First-principles data

Crystal, System, Theory, Remark, Result
amorphous SiO2 with 4.1 OH per nm², "reaction O-H* + BuCHCH2 → O-(BuCHCH2·H)* (BuCHCH2 = 1-hexene), 1.45 nm² cell, gas at 10 Pa", transition-state theory on rev-vdW-DF2//r2SCAN+rVV10, "this method missed its lab check on sticking probabilities; a higher saddle may lie on the way; an unconfirmed saddle; an upper limit; from a constrained structure, not a true saddle; one patch of a glass that a learned potential made; the product can fall back, so it assumes a further step that takes 1 s; the slab has a lower form", "log10(net TOF / s⁻¹) at 150 °C, without competing reactions -9.0; log10(net TOF / s⁻¹) at 250 °C, without competing reactions -7.4; log10(net TOF / s⁻¹) at 350 °C, without competing reactions -6.8; log10(net TOF / s⁻¹) at 450 °C, without competing reactions -7.7"
amorphous Si3N4 with 4.3 NH2 and 4.3 NH per nm², "reaction RuO4 → RuO4* (in which the surface's Si-N bond parts) at a full inhibitor layer of 2,2,6,6-tetramethyl-3,5-heptanedione (enol) (bound by Hthd + NH2* → C11H19O2* + NH3; 1.7 per nm²), 1.16 nm² cell, gas at 10 Pa", transition-state theory on r2SCAN+rVV10, "not checked against measurements; a structure isn't fully relaxed; from a constrained structure, not a true saddle; its edge-sharing tetrahedra may be unusually reactive; its electronic state is in doubt; one patch of a glass that a learned potential made; other bonds change too; the final products' energy is unknown; the slab has a lower form; with estimated vibrations", "log10(net TOF / s⁻¹) at 150 °C, without competing reactions -35.8; log10(net TOF / s⁻¹) at 250 °C, without competing reactions -28.8; log10(net TOF / s⁻¹) at 350 °C, without competing reactions -24.0"